First-principles data

clean Cu(111) surface, HfCl4 adsorbed on a full inhibitor layer of benzoic acid (bound by PhCOOH → C7H5O2* + ½ H2; 5.4 per nm²), less one molecule per cell,, cell footprint 1.48 nm², gas pressure set to 10 Pa; transition-state theory on optB88-vdW//r2SCAN+rVV10 (remark: not checked against measurements; with estimated vibrations); log10(equilibrium coverage) of the molecularly adsorbed species at 250 °C, as a fraction of sites and with reactions neglected: -9.0
clean Ru(0001) surface, tricarbonyl(trimethylenemethane)ruthenium adsorbed on a full inhibitor layer of 1,3-diisopropylimidazol-2-ylidene (bound by IiPr → C9H15N2* + ½ H2; 1.9 per nm²), less one molecule per cell,, simulation cell cross-section 1.57 nm²; transition-state theory on r2SCAN+rVV10 (remark: not checked against measurements; with estimated vibrations); Arrhenius parameter E$_a$ of molecular desorption at 250 °C: 4.00 eV; log10(A$_{des}$ / s⁻¹) for molecular desorption at 250 °C: 18.2; log10 k$_{des}$ (k$_{des}$ in s⁻¹) for desorption of the intact molecule at 150 °C: -29.5; log10 k$_{des}$ (k$_{des}$ in s⁻¹) for desorption of the intact molecule at 250 °C: -20.3; log10 k$_{des}$ (k$_{des}$ in s⁻¹) for desorption of the intact molecule at 350 °C: -14.2
amorphous HfO$_2$ with 6.7 OH per 100 Å² of surface, reaction O-H* + HfCp(OMe)3 → O-Hf(OMe)3* + CpH (HfCp(OMe)3 = (cyclopentadienyl)trimethoxohafnium) at a full inhibitor layer of (dimethylamino)trimethylsilane (bound by SiMe3(NMe2) + H* → SiC3H9* + C2H7N; 2.5 per nm²), less one molecule per cell,, simulation cell cross-section 1.19 nm²; HSE06-D3(BJ)//r2SCAN+rVV10 (remark: not checked against measurements; one patch of a glass that a learned potential made); E$_{TS}$ − E(separated reactants): -0.65 eV; surface reaction barrier starting from the adsorbed state: 1.03 eV; ΔE‡ shift of the TS level by the inhibitor (inhibited − uninhibited, best site on each): 0.96 eV; reaction energy from the separated reactants to the adsorbed products: -2.34 eV; reaction energy from the separated reactants to the separated products: -1.75 eV
amorphous SiO$_2$ with 4.1 OH per 100 Å² of surface, bis(ethylcyclopentadienyl)ruthenium adsorbed on a full inhibitor layer of (tert-butyl)(dimethylamino)dimethylsilane (bound by SiMe2(tBu)(NMe2) + H* → SiC6H15* + C2H7N; 2.1 per nm²), less one molecule per cell,, cell footprint 1.45 nm², gas pressure set to 10 Pa; transition-state theory on r2SCAN+rVV10 (remark: not checked against measurements; one patch of a glass that a learned potential made; the slab has a lower form; with estimated vibrations); log10(equilibrium coverage) of the molecularly adsorbed species at 250 °C, as a fraction of sites and with reactions neglected: -6.5
bare Mo(110), reaction Al(iBu)3 → Al(iBu)2* + iBu* (Al(iBu)3 = triisobutylaluminium) at a full inhibitor layer of butanethiol (bound by BuSH → C4H9S* + ½ H2; 5.9 per nm²), less one molecule per cell,, 1.54 nm² cell, gas at 10 Pa; transition-state theory on optB88-vdW//r2SCAN+rVV10 (remark: not checked against measurements; a surface atom is drawn up, over an unknown barrier; from a constrained structure, not a true saddle; the final products' energy is unknown; with estimated vibrations); log10(r$_{net}$ / s⁻¹) per site at 150 °C, competing reactions neglected: -62.5; log10(r$_{net}$ / s⁻¹) per site at 250 °C, competing reactions neglected: -51.3; log10(r$_{net}$ / s⁻¹) per site at 350 °C, competing reactions neglected: -43.6
pristine TiN(100), reaction Ru(EtCp)(NC4H4) → Ru(EtCp)* + NC4H4* (Ru(EtCp)(NC4H4) = (ethylcyclopentadienyl)(pyrrolyl)ruthenium) at a full inhibitor layer of acetic acid (bound by AcOH → C2H3O2* + ½ H2; 5.6 per nm²), cell footprint 1.78 nm², gas pressure set to 10 Pa; transition-state theory on optB88-vdW//r2SCAN+rVV10 (remark: not checked against measurements; a surface atom is drawn up, over an unknown barrier; from a constrained structure, not a true saddle; its electronic state is in doubt; the final products' energy is unknown; the inhibitors move aside, over an unknown barrier; with estimated vibrations); log10(r$_{net}$ / s⁻¹) per site at 150 °C, competing reactions neglected: -62.6; log10(r$_{net}$ / s⁻¹) per site at 250 °C, competing reactions neglected: -50.9; log10(r$_{net}$ / s⁻¹) per site at 350 °C, competing reactions neglected: -42.9
clean W(110) surface, dimethylbis(methylcyclopentadienyl)hafnium adsorbed on a full inhibitor layer of butanethiol (bound by BuSH → C4H9S* + ½ H2; 6.1 per nm²), simulation cell cross-section 1.48 nm²; transition-state theory on optB88-vdW//r2SCAN+rVV10 (remark: not checked against measurements; with estimated vibrations); log10 k$_{des}$ (k$_{des}$ in s⁻¹) for desorption of the intact molecule at 150 °C: 11.6; log10 k$_{des}$ (k$_{des}$ in s⁻¹) for desorption of the intact molecule at 250 °C: 12.9